Calculated properties

When BiSbAs2Cl2 (P-6m2) is calculated with rev-vdW-DF2, the density of states within about 0.2 eV of the Fermi energy is 0.530 states/eV per atom. We ran rev-vdW-DF2 on Sb4NI (P3m1) (in the As4NI lattice) (remark: doubtful) and found that its density of states within about 0.4 eV of the Fermi energy is 0.413 states/eV per atom.